Calculated properties

Pd2TiO6 (C2/m) was studied in r²SCAN, where its energy of formation equals -1.39 eV/atom.
Within r2SCANh, Al2HgBiLiTe3 (Pmm2, #25) is found to have an energy of formation of -0.50 eV/atom.
Within HSE06+D3, TcP (F-43m) is found to have an energy of formation of -0.42 eV/atom.
Pt8Te (I4/mmm, #139) was studied in r2SCAN+rVV10, where its energy of formation equals 0.03 eV/atom.
Within r²SCAN, AlIrY2H12 (I-42d, #122) is found to have an energy of formation of -0.44 eV/atom.
Within r²SCAN, AuO (P21/c, #14) is found to have an energy of formation of -0.11 eV/atom.
Ga2GeAs2 (R3m, #160) was studied in r²SCAN, where its energy of formation equals -0.35 eV/atom.
Within r²SCAN, zinc-blende ZnSe (F-43m) is found to have an energy of formation of -0.85 eV/atom. Measurements on it find a formation enthalpy of -38 kcal/mol (298 K).
Within r2SCAN+rVV10, SnCa4Te5 (I4/mmm, #139) is found to have an energy of formation of -1.59 eV/atom.
Within HSEsol, CsCuZnTiSe4 (Pc) is found to have an energy of formation of -1.06 eV/atom.
ScZnTl2LiTe4 (R3m, #160) was studied in r²SCAN, where its energy of formation equals -0.84 eV/atom.
Within r2SCAN+rVV10, ZnSiBi2 (I-42d) is found to have an energy of formation of 0.22 eV/atom.
Within r²SCAN, PtFeSb6 (C2/m, #12) is found to have an energy of formation of -0.21 eV/atom.
SnAl2Te4 (I4, #79) was studied in r²SCAN, where its energy of formation equals -0.44 eV/atom.
Nb2Mo2SiC3 (P63/mmc) was studied in r²SCAN, where its energy of formation equals -0.38 eV/atom.
silicon dioxide (P6/mcc, #192) was studied in r²SCAN, where its energy of formation equals -2.99 eV/atom. In experiments on SiO2 (alpha, P3121), the formation enthalpy is -910.94 kJ/mol (298 K).